Relaxed structures from a DFT study of interstitial H in amorphous In-Sn oxide (In:Sn = 1:1)

They can include metastable forms and reference structures, such as a clean host or a free molecule. Learned potentials proposed many of the starting structures, and made any amorphous part.

A periodic cell (In28O98Sn28), relaxed in r2SCAN:
154
Lattice="12.5843 0 0 0 12.5843 0 0 0 12.5843" pbc="T T T"
Sn 2.738 5.131 0.104
O 10.053 11.695 0.076
O 8.527 1.869 0.218
O 6.972 4.593 0.172
Sn 10.455 7.372 0.23
In 8.948 4.031 0.722
In 11.711 10.481 0.767
Sn 10.447 0.95 0.884
O 1.194 10.524 0.88
In 8.546 10.566 0.94
O 5.091 2.885 1.008
O 11.773 3.083 0.96
O 2.103 3.372 0.983
Sn 6.586 1.407 1.074
O 6.397 7.366 1.134
In 4.371 7.844 1.089
O 8.896 8.422 1.098
O 12.249 0.122 1.292
O 1.223 5.814 1.271
O 9.832 5.828 1.333
O 4.604 10.901 1.393
O 7.253 12.149 1.395
O 2.362 0.231 1.533
In 3.436 1.931 1.689
O 4.173 5.6 1.723
O 11.673 8.277 1.688
Sn 5.995 4.505 1.954
O 2.788 8.652 2.107
Sn 2.765 10.681 2.096
Sn 0.542 4 2.23
O 7.208 2.857 2.421
In 0.9 7.586 2.422
O 7.15 9.747 2.374
O 10.253 10.683 2.527
O 9.756 3.58 2.595
O 9.653 0.896 2.697
Sn 7.69 7.804 2.679
O 5.41 0.797 2.793
Sn 6.125 11.386 2.933
O 7.345 5.715 2.971
In 0.684 0.321 3.14
Sn 10.137 5.388 3.349
O 12.096 5.364 3.269
O 0.586 2.364 3.556
O 2.182 4.332 3.597
O 9.511 7.284 3.626
In 10.654 8.959 3.644
O 3.246 1.89 3.758
Sn 3.557 5.727 3.824
O 2.09 11.418 3.79
O 5.13 4.2 3.866
In 8.607 2.544 4.008
O 4.904 7.132 3.994
O 0.087 9.185 4.007
O 1.913 6.912 4.058
O 4.745 10.455 4.084
Sn 9.838 12.062 4.115
O 7.624 11.899 4.275
Sn 5.088 2.094 4.49
O 7.224 8.075 4.61
O 11.927 12.465 4.684
O 9.214 4.491 4.944
In 6.552 6.055 4.925
Sn 2.007 2.903 5.01
O 9.964 10.357 5.169
O 9.49 1.131 5.292
O 6.876 2.004 5.306
In 5.438 8.885 5.373
O 11.869 6.829 5.513
In 3.292 11.247 5.54
O 4.649 0.333 5.647
Sn 1.168 6.197 5.795
O 3.157 5.606 5.913
Sn 0.261 9.494 5.929
O 0.755 4.189 5.961
O 1.904 1.243 6.205
O 3.96 2.901 6.166
In 6.813 12.471 6.169
O 1.233 11.143 6.324
O 6.864 4.691 6.418
O 1.492 8.076 6.535
O 3.804 9.475 6.641
Sn 0.162 0.3 6.651
O 5.824 7.126 6.726
O 6.222 10.527 6.743
O 9.052 6.94 6.753
Sn 8.838 4.87 6.893
O 11.711 2.128 6.995
O 11.289 9.029 7.083
Sn 9.764 1.266 7.261
Sn 11.014 7.009 7.28
In 9.697 10.476 7.257
O 11.014 12.175 7.338
Sn 3.779 1.268 7.392
O 10.757 4.942 7.443
O 8.625 2.931 7.508
In 4.415 5.769 7.538
O 8.424 12.281 7.516
In 6.55 3.123 7.791
Sn 12.483 3.836 7.792
O 5.852 1.174 7.871
O 3.506 11.896 7.872
O 0.488 5.986 8.006
In 7.416 7.556 8.118
Sn 4.923 10.236 8.253
O 8.409 9.358 8.428
O 1.731 3.324 8.452
In 2.036 8.334 8.491
O 0.687 0.305 8.663
O 0.634 9.948 8.659
O 5.224 4.371 8.795
O 8.161 5.567 8.806
O 3.272 6.734 8.949
O 5.837 8.603 9.056
O 10.164 1.517 9.204
O 11.014 7.303 9.288
O 3.816 1.703 9.406
In 2.016 11.426 9.415
O 3.37 9.627 9.495
O 10.384 10.714 9.53
O 11.788 4.246 9.709
O 5.768 11.328 9.815
In 11.481 12.556 9.782
In 8.084 10.854 9.85
In 5.862 0.895 10.04
Sn 11.871 9.371 10.047
O 7.031 2.768 10.126
Sn 0.205 6.087 10.109
Sn 2.523 3.013 10.218
In 9.727 5.614 10.173
O 0.867 7.934 10.308
In 4.371 7.775 10.399
O 7.929 0.24 10.463
Sn 8.902 1.961 10.718
In 5.967 4.526 10.827
O 6.13 6.613 10.834
O 0.082 11.293 11.013
O 1.385 4.711 11.104
O 1.204 1.863 11.233
O 2.979 11.858 11.221
O 9.56 3.82 11.266
O 3.905 4.024 11.34
O 10.892 1.411 11.539
In 12.116 3.221 11.536
O 8.886 7.049 11.451
O 11.426 6.009 11.621
O 7.718 9.867 11.655
In 4.854 11.122 11.85
Sn 7.162 7.964 11.943
O 11.114 9.049 11.851
O 5.149 9.004 11.982
O 5.484 0.616 12.101
O 3.349 6.919 12.071
In 1.312 12.515 12.312
